Simulation summary

According to r2SCAN, the H(i)-Au(Si) complex in diamond cubic silicon (Fd-3m) (charge state -2, C_3v symmetry) has a H-Au bond distance at the defect in the 64-site cell with one k-point of 1.617 angstrom and a net integrated spin magnetization of 0 μ_B.